Computed values

r2SCAN+D3(BJ) predicts that triclinic C₈H₁₄O₄ (space group No. 1) (under 1 GPa pressure) has a hole effective mass (harmonic mean over directions) of 3.159 m_e. MS0 predicts that rhombohedral ordered LaAs₀.₈P₀.₂ (space group No. 166) (remark: doubtful: the gap is so narrow that the bands may be crossed or inverted) has a calculated direct band gap of 0.365 eV. M06-2X predicts that trigonal Al₂YInN₄ (space group No. 156) (-3% isotropic strain within the (0001) plane) has a calculated band gap of 5.2 eV. HSE06 hybrid DFT predicts that monoclinic TaSc₂C₂ (space group No. 15) (biaxially strained by -3% in the (001) plane, cell otherwise fixed) has a N(E) within ~0.2 eV of EF of 0.245 states/eV per atom, an E_strained − E_unstrained of 33.05 meV per atom and an average of the two in-plane principal stresses (tension taken as positive) of -13.11 GPa. r2SCAN meta-GGA gives PdC2O4 (space group P21/c) (on the lattice of NiC2O4) a calculated band gap of 0.0 eV. BLYP predicts that tetragonal Mo₇Ta (space group No. 123) (under uniaxial strain of -0.8% in the [110] direction) has a calculated band gap of 0.0 eV. HSEsol predicts that hexagonal niobium diselenide (space group No. 186) has a calculated band gap of 0.0 eV. When NbSe2 (trigonal prismatic polymorph) is measured, the band gap is 0 eV (a metal, no gap). HSE06 hybrid DFT gives rhombohedral ordered LuAs₀.₅Sb₀.₅ (space group No. 166) a N(E) within ~0.2 eV of EF of 0.096 states/eV per atom. HSE06 hybrid DFT predicts that trigonal Zn₅HgS₅Se (space group No. 156) has a calculated band gap of 2.1 eV. rev-vdW-DF2 predicts that rhombohedral titanium(IV) sulfide (space group No. 166) (under 4 GPa pressure) has a N(E) within ~0.2 eV of EF of 0.243 states/eV per atom and a Fermi velocity averaged over the Fermi surface of 3.931 10⁵ m/s. HSE06+D3(BJ) gives orthorhombic ZrO₃ (space group No. 63) (under 4.5 GPa pressure) a calculated direct band gap of 5.031 eV. DFT (PBEsol) gives monoclinic Ga₂In₂STe₅ (space group No. 8) a calculated band gap of 0.0 eV.